Simulation summary

Task: estimate the r2SCAN meta-GGA result for an O atom (bonded to 2 Ga and 1 Zn; 2.00 Å from the defect) at interstitial H (charge +1; as a hydroxyl; nearest metals Zn at 2.3 Å, Zn at 2.4 Å, In at 2.5 Å, Ga at 2.7 Å and Ga at 3.4 Å) in a-InGaZnO4 (low density, 5.53 g/cc) (remark: such values missed their lab check; a learned potential made the glass).
Answer: quadrupole coupling C_Q of ¹⁷O 3.92 MHz and field-gradient asymmetry η 0.64